Simulation summary

Co5FeLi2 (space group I4/mmm) by DFT-r2SCAN -> density of states within about 0.2 eV of the Fermi level 0.782 states/eV per atom, spin polarisation near the Fermi level -69.88 %, largest spin moment on one atom 2.745 μB